DFT results

dissociative electron capture by gaseous AuBr₃ to give AuBr₂⁻ and atomic bromine by B2GP-PLYP-D3(BJ)//ωB97X-D3(BJ) (remark: not checked against measurements) => thermodynamic threshold (T = 0 K) -3.32 eV
short-circuited MoN(0001)/Hf₀.₅Zr₀.₅O₂(111)/MoN(0001) capacitor with a polar Pca2_1 film and N-terminated electrodes, 6 cation planes thick, ordered alloy, NiAs-type MoN strained to fit the film, abrupt single-domain model, polarization counted from cubic fluorite by RPBE on r2SCAN+rVV10 geometries (remark: not checked against measurements; the electrode is strained by up to 5.4%; an electrode reconstructed) => out-of-plane E-field in the film (negative if depolarizing) -1.6 MV/cm
fluorine incorporated in place of oxygen in an amorphous oxide of In, Ga and Zn in the atomic ratio 1:1:2, charge +1, as a fluoride ion, with F bonded to Zn at 1.98 Å, In at 2.20 Å by r²SCAN (remark: a learned potential made the glass) => harmonic wavenumber of the highest localised defect vibration (host immobilised) 350 cm-1, net charge on that F (Bader partitioning) -0.79 e
Si–O bond cleavage in Si(OH)₃-OSiH₃ (a cluster model of SiO₂) by HF in aqueous solution, 4 further explicit waters, etchant at 1 mol/L, associative path by ωB97M-V/C-PCM//B3LYP-D4 (remark: this method missed its lab check) => ΔG(separated reactants → reactant complex) at 25 °C 20.2 kJ/mol, ΔG_TS1 relative to the sum of the isolated reactants (Si–F bond making, T = 25 °C) 69.6 kJ/mol, G_rel of the 1st intermediate (adduct, T = 25 °C, referenced to separated reactants) 49.7 kJ/mol, Gibbs free energy change from the separated reactants to the second intermediate, an adduct, at 25 °C 41.4 kJ/mol, G_rel of the product complex (25 °C, reference: infinitely separated reactants) 13.3 kJ/mol
gaseous GeH3Me, name: methylgermane by ωB97X-D3(BJ) => central atom–ligand distance d(Ge–H) 1.537 Å, Ge–C distance 1.952 Å, angle between the Ge–C and Ge–H bonds 110 °, H–Ge–H interatomic angle 109 °
the aqueous equilibrium [Al(H2O)6]³⁺ + C3H6NO3⁻ ⇌ [Al(C3H6NO3)(H2O)4]²⁺ + 2 H2O, ligand, in any protonation state: L-serinate by LC-ωPBE-D3(BJ)/SMD//B3LYP-D4 with no outer waters (remark: the same calculation in ωB97M-V/SMD missed its lab check; the method's mean absolute error on like measurements is 8.8 log units) => log10 K_assoc at T = 25 °C 21.1
Zr₄Al₃ (P6/mmm), V_Zr-V_Al divacancy by RPBE + transition-state theory with r2SCAN vibrations (remark: the same calculation in r2SCAN missed its lab check on diffusion in compounds; a lower path may exist) => lg D of the migrating defect in the [001] direction (c axis), D in cm² s⁻¹, 300 °C -20.3
bixbyite In2O3 (Ia-3), F on O's site next to a vacancy of In, charge -1, spin 1/2, on the In site with 6 O at a mean 2.19 Å, about C1 symmetry, nucleus: In with 6 O at 2.11 to 2.27 Å, 2.27 Å from the atom with the most spin by DD-PBE0 on HSE06 geometries (remark: this charge is never the stable one; the isotropic part lacks core polarization) => Fermi contact hyperfine parameter a of ¹¹⁵In -59.8 MHz, b(¹¹⁵In) (A∥ = a + 2b) -2.37 MHz
reaction SiH₃OH* → SiH₂OH* + H* on Ru/Si-terminated CsCl-type RuSi(110) by optB88-vdW//rev-vdW-DF2 (remark: not checked against measurements) => energy change of the surface reaction, each species adsorbed on its own -0.01 eV
α-cristobalite SiO₂(101) bearing 4.9 single silanols per nm², after substitution of 3.7 OH per nm² by F, 1.63 nm² cell by RPBE//r2SCAN+rVV10 => ΔV_vac relative to the unmodified surface, referenced to the bulk-like potential in the slab interior 0.65 eV
rutile polymorph of TiO₂, (001) film at +2% biaxial strain, space group I-4, the ideal rutile cell's axes a ≤ b, single domain at 0 K and fixed strain by LDA (remark: the same calculation in r2SCAN+rVV10 missed its lab check; its symmetry isn't settled; undoped rutile TiO2 comes out much too soft) => large-signal εr (E ⊥ film plane, ±1 MV/cm) 397, out-of-plane ΔP at 1 MV/cm 35.08 μC/cm², stored energy density at an out-of-plane field of 1 MV/cm 14.96 J/cm³
BuSH adsorbed on bare Ru(0001), coverage 0.99 per nm², reacted: split into C4H9S (on Ru) and H (on Ru), 1 S-H bond opened by r2SCAN+rVV10 (remark: this method missed its lab check; other products may be lower) => reactive adsorption energy from the gas (negative if exothermic) -3.57 eV
metallic rhodium (Fm-3m), free-standing (110) slab, 0.94 nm thick,, 7 atomic layers by r²SCAN (remark: magnetic here, unlike the bulk, perhaps spuriously) => separation of atomic planes 1 and 2 from the top after relaxation 1.194 Å, separation of atomic planes 2 and 3 from the top after relaxation 1.430 Å, separation of atomic planes 3 and 4 from the top after relaxation 1.313 Å
InGaZnO₄ in a low-density amorphous state at 5.24 g/cm³, O atom (bonded to 3 In and 1 Zn; 2.54 Å from the defect) at an O vacancy (charge 0; the missing O was bonded to 2 In and 2 Zn; nearest metals In at 1.7 Å, Zn at 1.9 Å, In at 2.1 Å, Zn at 2.1 Å and Ga at 3.4 Å) by LAK on r2SCAN geometries (remark: such values missed their lab check; a learned potential made the glass) => ¹⁷O NMR quadrupolar coupling parameter C_Q 2.18 MHz
gas-phase reaction Nb(NtBu)(OiPr)3 → Nb(NtBu)(OH)(OiPr)2 + propene by PBE0-D3(BJ) (remark: not checked against measurements) => enthalpy of reaction at 298 K 86.2 kJ/mol, ΔrS(298 K, 1 bar) 210 J/(mol K)
a-In–Ga–Zn–O with cation ratio In:Ga:Zn = 1:1:4, O atom (bonded to 2 In and 1 Zn; 3.04 Å from the defect) at an O vacancy holding one H (charge -1; as H on metal; the missing O was bonded to 1 In and 2 Zn; nearest metals Zn at 1.9 Å, Zn at 1.9 Å, In at 2.5 Å, Zn at 3.0 Å and Ga at 3.1 Å) by HSE06 on r2SCAN geometries (remark: such values missed their lab check; a learned potential made the glass; metals trap two of the electrons, and in HSE06 such forms are almost never as stable as charge +1; includes a lasting rearrangement of the glass) => ¹⁷O NMR quadrupolar coupling parameter C_Q 6.16 MHz
ruthenium monoaluminide (Pm-3m), Oᵢ, under 1 bar of O2, if no compound forms by RPBE on rescaled r2SCAN geometries (remark: not checked against measurements) => log10 of the oxygen solubility (atoms per host atom) at 400 °C -2.7, log10 of the oxygen solubility (atoms per host atom) at 800 °C -3.3
5-atom Al cluster on θ-TaN(0001) with a full layer of NH in the sites of the next N, unreacted with the surface by RPBE (remark: the same calculation in r2SCAN+rVV10 missed its lab check; an idealized termination; the flat form isn't level) => energy of the heaped or upright form less the flat-lying form -2.67 eV
reaction 1/2 [Cu(Me-amd)]2(g) + 3 Al(CH3)3(g) → CuAl2(s) + Al(Me-amd)(CH3)2(g) + 7 CH3(g), Me-amd: N,N'-dimethylacetamidinate by ωB97M-V with measured sublimation enthalpies and rev-vdW-DF2's formation energy of the solid (remark: this method missed its lab check) => ΔrH(298 K) 9.84 eV
the sublimation 1/4 Mo4F20(s) → MoF5(g), molecular crystal, space group C2/m, 1 formula unit per primitive cell by r2SCAN+rVV10//rev-vdW-DF2 (remark: the same calculation in rev-vdW-DF2 missed its lab check on differences between like compounds) => energy of sublimation in the static-lattice approximation 127.9 kJ/mol, enthalpy change on sublimation at 298 K 122.8 kJ/mol
HCOOH adsorbed on Si(110), with one H on each top Si atom, coverage 0.80 per nm², intact by r2SCAN+rVV10 (remark: at best metastable, as a reacted form is lower in r2SCAN+rVV10) => net charge of the adsorbed species by Bader partitioning -0.02 e, ΔE_vac on adsorption -0.05 eV
half-monolayer (2×1) phase of O in triply coordinated sites on Mo(110), S atom (bonded to H and C, and to 2 Mo of the surface) of intact adsorbed EtSH, coverage 0.89 per nm² by r2SCAN ΔSCF on r2SCAN+rVV10 geometries (remark: not checked against measurements; at best metastable, as a reacted form is lower) => core-level S 2p3/2 binding-energy shift (relative to S bonded to H and C in gaseous EtSH, after adding the adsorbate-free surface's work function) -0.20 eV, initial-state part of the S 2p3/2 shift (relative to S bonded to H and C in gaseous EtSH, after adding the adsorbate-free surface's work function) 3.03 eV, final-state (screening) part of the S 2p3/2 shift (relative to S bonded to H and C in gaseous EtSH, after adding the adsorbate-free surface's work function) -3.23 eV
hydroxylated monoclinic ZrO2(001), with 7.5 bridging OH per nm², reaction O-H* + Ti(OiPr)4 → O-Ti(OiPr)3* + iPrOH (first ligand exchange), 1.07 nm² cell by ωB97M-V//r2SCAN+rVV10 (remark: r2SCAN+rVV10 missed its lab check on barriers) => max(Ej − Ei) over all states i and later states j of the reaction path, including the desorbed state 1.47 eV
tetragonal (P42/nmc) HfO2 with Te on 3.12% of the cation sites, stress-free, one quasi-random Hf31TeO64 cell by r²SCAN (remark: the same calculation in r2SCAN+rVV10 missed its lab check; the tetragonal cell has distorted in this method) => E − E_Pca2_1 82.2 meV per formula unit
Ni-for-Al substitution at the CSL interface of NiAl(110) and WC-type TaN(0001) (Ta-terminated), substituting on the most compressed Al site, one antisite atom per 1.51 nm², matched at 13:20 surface cells, rotated by 16.1°, TaN strained by 1.5% and -0.6% by r²SCAN (remark: not checked against measurements; an idealized interface, with no sites tried inside the TaN) => segregation energy relative to a substitutional site in bulk NiAl (negative = favorable segregation) -0.45 eV
bare copper(111), reaction pyridine → C5H4N* + H* (by C-H scission), 0.88 nm² cell, gas at 10 Pa by transition-state theory on optB88-vdW//r2SCAN+rVV10 (remark: r2SCAN+rVV10 missed its lab check on sticking probabilities; assumes that the H is carried off) => log10(r_net / s⁻¹) per site at 150 °C, competing reactions neglected -3.8, log10(r_net / s⁻¹) per site at 250 °C, competing reactions neglected -3.0, log10(r_net / s⁻¹) per site at 350 °C, competing reactions neglected -2.4, log10(r_net / s⁻¹) per site at 450 °C, competing reactions neglected -2.0
gold (Fm-3m), in tension along [111], other stresses relaxed by r²SCAN => ε_trans (⊥ load, ⊥ [1-10]) at ε_axial = +1% -0.4 %, ε_trans (⊥ load, ⊥ [1-10]) at ε_axial = +2.5% -1.0 %, ε_trans (⊥ load, ⊥ [1-10]) at ε_axial = +5% -1.8 %
amorphous Al₂O₃ with 7.2 OH/nm², inhibitor layer of octylphosphonic acid (bound by OctPO3H2 → OctPO3H2*), 1.11 nm² cell, 0.9 molecules per nm² by transition-state theory on r2SCAN+rVV10 (remark: this method missed its lab check on layers' densities and losses; one patch of a glass that a learned potential made; some protons have moved; the slab has a lower form) => log10 of the rate coefficient for molecular desorption in s⁻¹ at 150 °C -8.8, log10 of the rate coefficient for molecular desorption in s⁻¹ at 250 °C -2.8, log10 of the rate coefficient for molecular desorption in s⁻¹ at 350 °C 1.3, log10 of the rate coefficient for molecular desorption in s⁻¹ at 450 °C 4.2
interstitially incorporated C close to where the SiO₂ film meets the 4H-SiC(11-20) substrate, 0.9 Å into the amorphous SiO2 from interface 1, bonded to 1 C + 2 Si at charge +2, bonded to 1 C + 2 Si at charge -2 by HSE06 (remark: one site in one model; the defect moves or rebonds away from this site) => total spin magnetization in charge state -1 1 μ_B, d_min of the C atom (bond to C, q = -1) 1.544 Å, IAO charge on the carbon atom (q = -1) -0.59 e, largest atomic Hirshfeld spin population, on C, charge state -1 0.58 μ_B
polar orthorhombic (Pca21) HfO2 with N on 1.56% of the anion sites and F on 1.56% of the anion sites, stress-free, Hf32O62NF cell, single domain, axis 1 the long one and 3 along the polarization as counted from fluorite by LDA (remark: not checked against measurements) => piezoelectric coefficient d33 -2.2 pm/V, piezoelectric coefficient d31 -1.5 pm/V, piezoelectric coefficient d32 -1.8 pm/V, piezoelectric coefficient d15 -1.6 pm/V, piezoelectric coefficient d24 7.2 pm/V, effective piezoelectric coefficient d33,f of a clamped film along c -3.27 pm/V
aqueous cleavage of the Si-Si bond of SiH(OH)-SiH2 in the ring SiH(OH)(SiH2)4 (a cluster model of amorphous silicon) by OH⁻, 3 further explicit waters, etchant at 1 mol/L, direct path with no adduct by ωB97M-V/C-PCM//B3LYP-D4 (remark: this method missed its lab check) => ΔG(separated reactants → reactant complex) at 25 °C -16.9 kJ/mol, ΔG(TS1) vs. separated reactants (Si-O forms, Si-Si breaks, H transfer, 25 °C) 59.0 kJ/mol, relative free energy of the post-cleavage intermediate carrying a new group on its center (25 °C, sum of isolated reactants set to zero) -37.9 kJ/mol, relative free energy of the second transition structure (H transfer) at 25 °C, with the sum of the isolated reactants set to zero -25.3 kJ/mol, G_rel of the product complex (25 °C, reference: infinitely separated reactants) -111.1 kJ/mol
amorphous In-Ga-Zn oxide (In:Ga:Zn = 2:1:1), O atom (bonded to 4 In at 2.10 to 2.38 Å), defect-free, quenched sample 1 by HSE06 on r2SCAN geometries (remark: such values missed their lab check; a learned potential made the glass; the sign means little, as η is near 1) => ¹⁷O NMR quadrupolar coupling parameter C_Q -1.64 MHz